Simulation summary

Crystal & Space group & Functional & Remark & ρ [g/cc] & measured \\
\hline
AgPd2F11 & Ibam & r²SCAN+rVV10 & elastically unstable & 4.15 & - \\
CoLa$_3$NiO$_8$Sr & Pm & r²SCAN+U & - & 6.69 & - \\
Au$_4$Ge (gold germanide) & P4/nbm & r2SCAN meta-GGA & elastically unstable & 15.3 & - \\
Ta$_2$O$_5$ (tantalum oxide) & C2/m & r²SCAN+rVV10 & - & 7.63 & Ta2O5 (phase not stated): density 8.2 g/cm³ (given as specific gravity) \\
Pb3O5 & Cmce & r2SCAN meta-GGA & - & 9.55 & - \\
Fe-Ir-Cu-Zn compound FeIrCuZn & I-4m2 & r2SCAN meta-GGA & elastically unstable & 12.1 & - \\
GaV4N2S & P-6m2 & r2SCAN meta-GGA & - & 5.82 & - \\
U-Co-Al compound U$_2$Co$_3$Al$_9$ & Cmcm & r2SCAN meta-GGA & - & 6.79 & - \\